Within DFT (r2SCAN), an O atom (bonded to 3 In and 1 Zn at 2.10 to 2.28 Å) in a-InGaZnO$_{4}$ (cooling rate 270 K/ps) (defect-free, quenched sample 2) (remark: such values missed their lab check; a learned potential made the glass) is found to have a ¹⁷O quadrupolar coupling constant C_Q of -3.35 MHz and a η (EFG) of 0.30.
An O atom (bonded to 4 In; 2.68 Å from the defect) at an O vacancy holding one H (charge -1; as H on metal; the missing O was bonded to 4 In; nearest metals In at 1.7 Å, In at 1.9 Å, In at 2.2 Å, In at 3.1 Å and In at 3.7 Å) in a-InGaZnO (In:Ga:Zn = 10:1:1) was studied in HSE06 on r2SCAN geometries (remark: such values missed their lab check; a learned potential made the glass; it may ionize in a larger cell; metals trap two of the electrons, and in HSE06 such forms are almost never as stable as charge +1), where its ¹⁷O quadrupolar coupling constant C_Q equals 1.54 MHz.
An O atom (bonded to 3 Ga; 3.09 Å from the defect) at interstitial H (charge -1; as H on metal; nearest metals Ga at 1.8 Å, In at 2.0 Å, Ga at 2.8 Å, Ga at 3.0 Å and Ga at 3.2 Å) in a-InGaZnO (In:Ga:Zn = 2:3:1) was studied in HSE06 on r2SCAN geometries (remark: such values missed their lab check; a learned potential made the glass; usually not the lowest form at this charge), where its ¹⁷O quadrupolar coupling constant C_Q equals 5.60 MHz.
An O atom (bonded to 2 Ga and 1 Zn at 1.83 to 2.04 Å) in amorphous In-Ga-Zn oxide (In:Ga:Zn = 1:3:2) (defect-free, quenched sample 3) was studied in HSE06 on r2SCAN geometries (remark: such values missed their lab check; a learned potential made the glass; the sign means little, as η is near 1), where its ¹⁷O quadrupolar coupling constant C_Q equals -4.83 MHz.